DFT results

Crystal, Symmetry, Case, Functional, γ_avg [J m⁻²], Mean surface stress (fxx + fyy)/2 (tension positive) [N/m]
Ag2CdSiTeS3, Cm, "(110) surface, ending in half a plane of Cd over Te and, on the other side, ending in half a plane of Cd over S", r²SCAN, 0.36, 0.3
SrTi₄O₈, #2, "(100) face, top layer 2 O, then 2 Ti and, on the other side, top layer 2 O, then SrTi₂", r2SCAN+U, 0.95, 0.2
Lu2Cr2C3, C2/m, "(20-1) surface, ending in C over Cr and, on the other side, ending in Lu over C", r²SCAN, 2.14, -0.8
Cu₂HgIn₂S₅, #8, "(100) face, top layer half a plane of HgS, then CuS and, on the other side, top layer half a plane of HgS, then In", r²SCAN, 0.58, 0.6